Simulation summary

tetragonal K5Ni2O4F (I4/mmm, no. 139) was studied in r2SCAN+U, where its density equals 2.80 g/cm³ and its energy above competing phases equals 4 meV/atom. BiGeAsO6 (P312) was studied in DFT (r2SCAN), where its density equals 7.06 g/cm³ and its cohesive energy equals 4.44 eV/atom. Within r2SCAN+rVV10, cubic Cs2Mg8Te9 (Pm-3m, no. 221) is found to have a density of 3.97 g/cm³, an energy above competing phases of 52 meV/atom and a cohesive energy of 3.10 eV/atom. Within r2SCAN+U, CoTiTa2O8 (C2/m) is found to have a density of 7.36 g/cm³ and an energy above competing phases of 37 meV/atom. Within DFT (PBEsol), rhombohedral TiWRe2 (R-3m, no. 166) is found to have a density of 16.79 g/cm³, an energy above competing phases of 35 meV/atom and a states at Fermi level of 0.34 per eV per atom. Within DFT (r2SCAN), rhombohedral IrBO3 (R-3c, no. 167) is found to have a density of 9.05 g/cm³, an energy above competing phases of 102 meV/atom and a cohesive energy of 5.96 eV/atom. orthorhombic K2NiF5 (Pnma, no. 62) was studied in r2SCAN+U, where its density equals 3.41 g/cm³ and its energy above competing phases equals 15 meV/atom. NaC5AsO (R3m) was studied in r2SCAN+rVV10, where its density equals 1.97 g/cm³, its energy above competing phases equals 913 meV/atom and its cohesive energy equals 5.31 eV/atom. Within DFT (r2SCAN), hexagonal Mg2PbN (P63/mmc, no. 194) is found to have a density of 6.37 g/cm³, a cohesive energy of 3.31 eV/atom and a states at Fermi level of 0.309 per eV per atom. trigonal CoCu (P-3m1, no. 164) was studied in DFT (r2SCAN), where its density equals 9.16 g/cm³, its energy above competing phases equals 52 meV/atom, its cohesive energy equals 4.26 eV/atom and its states at Fermi level equals 0.59 per eV per atom. Within r2SCAN+rVV10, BeSnSb2 (I-42d) is found to have a density of 5.54 g/cm³, an energy above competing phases of -18 meV/atom and a cohesive energy of 3.26 eV/atom. trigonal RbCu2SbSe4 (P3121, no. 152) was studied in DFT (r2SCAN), where its density equals 5.02 g/cm³, its energy above competing phases equals 62 meV/atom and its cohesive energy equals 3.10 eV/atom. MgGe (P4/mmm) was studied in DFT (PBEsol), where its density equals 4.30 g/cm³, its energy above competing phases equals 97 meV/atom and its states at Fermi level equals 0.37 per eV per atom. wurtzite BeS (P63mc) was studied in DFT (r2SCAN), where its density equals 2.36 g/cm³, its energy above competing phases equals 8 meV/atom and its cohesive energy equals 4.59 eV/atom. In experiments on BeS (F-43m), the cohesive energy is 200 kcal/mol (four-coordinate structure). In experiments on BeS (ZnS type, F-43m), the density is 2.36 g/cm³. Within DFT (r2SCAN), V3S5 (C2/m) is found to have a density of 3.16 g/cm³, an energy above competing phases of 31 meV/atom, a cohesive energy of 4.74 eV/atom and a states at Fermi level of 0.16 per eV per atom. tetragonal CuAu3Ga3AlTe8 (P-4, no. 81) was studied in r2SCAN+rVV10, where its density equals 6.87 g/cm³ and its cohesive energy equals 3.29 eV/atom. Within DFT (r2SCAN), rock-salt scandium monosulfide is found to have a density of 3.62 g/cm³, a cohesive energy of 5.60 eV/atom and a states at Fermi level of 0.512 per eV per atom. In experiments on ScS (Fm-3m), the density is 3.66 g/cm³ (NaCl type, 298 K). Within DFT (PBEsol), Ni3In2Se2 (R-3m) is found to have a density of 8.06 g/cm³, an energy above competing phases of -37 meV/atom and a states at Fermi level of 0.58 per eV per atom. Within DFT (r2SCAN), Lu2Cu3Zn8Al6 (R-3m) is found to have a density of 7.06 g/cm³, an energy above competing phases of 17 meV/atom, a cohesive energy of 3.11 eV/atom and a states at Fermi level of 0.17 per eV per atom. rhombohedral CsK8Br (R3m, no. 160) was studied in optB86b-vdW, where its density equals 1.31 g/cm³, its energy above competing phases equals 32 meV/atom and its states at Fermi level equals 0.67 per eV per atom. hexagonal ordered KTa0.5Nb0.5O2 (P-6m2, no. 187) was studied in DFT (r2SCAN), where its density equals 6.87 g/cm³, its energy above competing phases equals 121 meV/atom and its cohesive energy equals 5.72 eV/atom. rhombohedral Ca2Hg9Zn8 (R-3m, no. 166) was studied in DFT (r2SCAN), where its density equals 10.03 g/cm³, its energy above competing phases equals 133 meV/atom, its cohesive energy equals 1.14 eV/atom and its states at Fermi level equals 0.42 per eV per atom. orthorhombic La2HPO2 (Imm2, no. 44) was studied in r2SCAN+D4, where its density equals 5.42 g/cm³ and its energy above competing phases equals 23 meV/atom. Within DFT (r2SCAN), Co2MoTe6 (P-31m) is found to have a density of 7.87 g/cm³, a cohesive energy of 3.31 eV/atom and a states at Fermi level of 0.221 per eV per atom. Pd2BeB (Amm2) was studied in DFT (PBEsol), where its density equals 9.22 g/cm³, its energy above competing phases equals 106 meV/atom and its states at Fermi level equals 0.28 per eV per atom. GeSi2O6 (C2/c) was studied in DFT (r2SCAN), where its density equals 3.24 g/cm³, its energy above competing phases equals 32 meV/atom and its cohesive energy equals 5.95 eV/atom. Within DFT (r2SCAN), hexagonal MgV2N3 (P63/mcm, no. 193) is found to have a density of 5.33 g/cm³, an energy above competing phases of 39 meV/atom, a cohesive energy of 5.46 eV/atom and a states at Fermi level of 0.18 per eV per atom. rhombohedral BiScSe2 (R-3m, no. 166) was studied in r2SCAN+rVV10, where its density equals 6.29 g/cm³, its energy above competing phases equals 96 meV/atom, its cohesive energy equals 4.27 eV/atom and its states at Fermi level equals 0.15 per eV per atom. Within DFT (r2SCAN), cubic HfZr2N4 (Fd-3m, no. 227) is found to have a density of 7.33 g/cm³, an energy above competing phases of 51 meV/atom and a cohesive energy of 7.05 eV/atom. Within DFT (r2SCAN), tetragonal Na2BeSe2 (P-4m2, no. 115) is found to have a density of 3.58 g/cm³, an energy above competing phases of 127 meV/atom and a cohesive energy of 3.23 eV/atom. tetragonal ordered In0.25Al0.75Sb (I-42m, no. 121) was studied in DFT (r2SCAN), where its density equals 4.61 g/cm³, its energy above competing phases equals 3 meV/atom and its cohesive energy equals 3.18 eV/atom. SrCuTeF (P4/nmm) was studied in r2SCAN+rVV10, where its density equals 6.09 g/cm³, its energy above competing phases equals 3 meV/atom and its cohesive energy equals 4.50 eV/atom.